First-principles data

monoclinic Cd<sub>2</sub>K<sub>2</sub>STe<sub>2</sub> (space group C2/m), neutral O at an interstitial site, pure-element reservoirs, 28-atom supercell by mBEEF (remark: doubtful: it includes the strain energy of another functional's geometry) -> formation energy E<sub>f</sub> -0.99 eV
rhombohedral Ga<sub>3</sub>In<sub>4</sub>Sb<sub>7</sub> (space group R3), neutral vacancy on the Ga sublattice, pure-element reservoirs, 28-atom supercell by r2SCAN -> formation energy E<sub>f</sub> 2.60 eV
triclinic Zr<sub>4</sub>Sr<sub>4</sub>O<sub>11</sub> (space group P1), neutral vacancy on the Zr sublattice (site 3 of 4), pure-element reservoirs, 38-atom supercell by MACE-MPA-0+D3(BJ) (machine-learned potential) -> formation energy E<sub>f</sub> 1.57 eV
Ti6VMoC4 (space group R3m), neutral V interstitial, 24-atom cell, from the pure elements by r2SCAN -> formation energy E<sub>f</sub> 4.05 eV
trigonal Mn<sub>3</sub>Ti (space group P3m1), neutral vacancy on the Mn sublattice (site 1 of 5), 36-atom simulation cell, Mn-rich chemical potentials by PBEsol -> formation energy E<sub>f</sub> 3.12 eV
rhombohedral BiLi<sub>6</sub>KO<sub>6</sub> (space group R-3m), neutral vacancy on the O sublattice, pure-element reservoirs, 28-atom supercell by PBEsol (remark: doubtful: two programs disagree under PBEsol) -> formation energy E<sub>f</sub> 3.36 eV
trigonal RuPbTeO<sub>6</sub> (space group P312), neutral Li at an interstitial site, pure-element reservoirs, 27-atom supercell by LDA (remark: doubtful: it includes the strain energy of another functional's geometry) -> formation energy E<sub>f</sub> -2.77 eV
trigonal ordered Sn<sub>0.5</sub>Ge<sub>1.5</sub>C (space group P3m1), neutral vacancy on the C sublattice (next to 1 Ge and 3 Sn), pure-element reservoirs, 24-atom supercell by WC (remark: doubtful: it includes the strain energy of another functional's geometry) -> formation energy E<sub>f</sub> -1.11 eV
rhombohedral Bi<sub>3</sub>In<sub>4</sub> (space group R-3), neutral vacancy on the In sublattice (site 2 of 3), 28-atom simulation cell, In-rich chemical potentials by r²SCAN+SOC (remark: doubtful: it includes the strain energy of another functional's geometry) -> formation energy E<sub>f</sub> 0.20 eV
tetragonal Sn<sub>9</sub>Y<sub>2</sub>Mg (space group P4/mmm), neutral vacancy on the Y sublattice, pure-element reservoirs, 24-atom supercell by MACE-MPA-0 (machine-learned potential) -> formation energy E<sub>f</sub> 2.00 eV
monoclinic SnZrSr<sub>2</sub>O<sub>6</sub> (space group C2/m), neutral vacancy on the Sr sublattice, pure-element reservoirs, 30-atom supercell by PBEsol -> formation energy E<sub>f</sub> 9.18 eV
TiSnS3Se, neutral Se vacancy (next to 2 Sn and 1 Ti) in a sheet, 36-atom cell, from the pure elements by r²SCAN+rVV10 (remark: doubtful: it includes the strain energy of another functional's geometry) -> formation energy E<sub>f</sub> 1.35 eV
Hf<sub>3</sub>S<sub>2</sub>SeTe<sub>3</sub>, neutral Se-on-Te antisite in a sheet, pure-element reservoirs, 36-atom supercell by r2SCAN -> formation energy E<sub>f</sub> -0.89 eV
monoclinic Al<sub>4</sub>In<sub>3</sub>As<sub>5</sub>Sb<sub>2</sub> (space group Cm), neutral Sb-on-As antisite (site 4 of 5), pure-element reservoirs, 42-atom supercell by PET-MAD-S 1.6 (machine-learned potential) -> formation energy E<sub>f</sub> 0.57 eV
monoclinic InLuBa<sub>2</sub>Se<sub>5</sub> (space group P2<sub>1</sub>), neutral vacancy on the In sublattice, pure-element reservoirs, 36-atom supercell by PET-OMat-S (machine-learned potential) -> formation energy E<sub>f</sub> 2.89 eV
triclinic Cu<sub>4</sub>Ta<sub>5</sub>Ge<sub>4</sub> (space group P-1), neutral N at an interstitial site, pure-element reservoirs, 26-atom supercell by HSE06 (remark: doubtful: it includes the strain energy of another functional's geometry) -> formation energy E<sub>f</sub> -0.17 eV